Calculated properties

β-silicon nitride, oxygen substituting for nitrogen (O_{N}) (site 1 of 2), 1 in every 24 substituted | PBE+D4 (remark: doubtful: it includes the strain energy of another functional's geometry) | energy of substitution: 1.25 eV
trigonal selenium, tellurium on a lattice site (Te_{Se}), 1 in every 27 substituted | PET-OMat-S+D3(BJ) (machine-learned potential) | energy of substitution: 0.01 eV
MgCuAs (P4/nmm), Ni substituting for Cu, 1 in 8 | PBE | energy of substitution: -0.31 eV
Cr3Si (Pm-3n), V substituting for Cr, 1 in 24 | LAK (remark: doubtful: it includes the strain energy of another functional's geometry) | energy of substitution: -0.95 eV